| Compound | System | Method | Remark | Reactive adsorption energy from the gas (negative if exothermic) [eV] |
|---|---|---|---|---|
| H2O2 adsorbed on bare GaN(10-10) | coverage 1.01 per nm², reacted: split into O2H (on Ga) and H (on N), 1 O-H bond opened | r2SCAN+rVV10 | not checked against measurements; other products may be lower | -2.97 |